DFT results

crystal	space group	system	method	result
BiNiO5As	P-1	-	Boltzmann equation in the hybrid HSE06	fractional contribution of the wave-like channel to κ_ph at T = 300 K (BTE, HSE06 force constants) 6.04 %; HSE06-BTE average phonon linewidth normalized by frequency at 300 K 2.16 %
W2Sc	Fd-3m	(111) facet	DFT (r2SCAN)	work function φ 2.96 eV
GaHf3O	Cmcm	-	DFT (r2SCAN)	magnetization M 0.00 μB per atom
orthorhombic NH4MnF3	-	-	r²SCAN+U	elastic shear modulus 31 GPa; modulus of elasticity in tension 81 GPa
CsNaF2	P4/nmm	-	hybrid DFT (HSE06)	calculated minimum direct energy gap 8.08 eV
Ti3ON	Pm	-	DFT (r2SCAN)	volume per atom 11.7 Å³ per atom
Pd6Ag3Ge	C2/m	-	DFT (r2SCAN)	elastic shear modulus 33 GPa; modulus of elasticity in tension 91 GPa
BeLiAs	P4/nmm	-	DFT (r2SCAN)	largest principal value of the lattice thermal conductivity tensor at 300 K from r²SCAN with van der Waals interactions 9.97 W/m-K
Sr2OCN2	R-3m	element: C, hole: whole	r²SCAN, with a whole hole	position of the first maximum in the first derivative of the full-core-hole C K-edge XAS spectrum 287.5 eV; photon energy of the first C K-edge NEXAFS peak (FCH) 287.9 eV; σ_abs at the first C K-edge XAS peak (FCH) 12.593 Mb; energy of the strongest C K-edge peak (full core hole) 287.9 eV
GaAlN2	P3m1	-	ensemble Monte Carlo (on r²SCAN's valleys corrected by HSE06)	(v_peak − v_d(2E_peak))/v_peak for electrons 32 %; electron v_d,max 2.83 10⁷ cm/s; field strength at which the electron drift velocity rises to 90% of its maximum 200 kV/cm; Monte Carlo electron mobility along the field 1400 cm²/Vs; electron peak-velocity field 290 kV/cm; ensemble-averaged electron energy at a field strength of 300 kV/cm 0.511 eV
NaNb3O8 (sodium triniobate)	Pmmn	(001) facet	DFT (r2SCAN)	E_vac − E_VBM 6.95 eV
CuLi3F6	R-3	(11-20) facet	DFT (r2SCAN)	E_vac − E_VBM 8.02 eV
Ti4CO	I41md	-	DFT (r2SCAN)	lowest principal value of ρ_e-ph at 300 K from r2SCAN with any correction for spin-orbit interaction 23.12 uOhm cm
Nb3Si	I-4	-	DFT (r2SCAN)	hyperbolic window width ΔE 0.00 eV; chroma C* 2; L* colour parameter 80; color coordinate a* 1; b* color value (+ yellow, − blue) 2; minimum plasma frequency over polarization directions 1.49 eV
IrB3	P63/mmc	(10-11) facet	DFT (r2SCAN)	work function φ 5.07 eV
MgAl2S4 (magnesium thioaluminate)	P-3m1	(0001) facet	r²SCAN+rVV10	surface energy σ 0.12 J/m2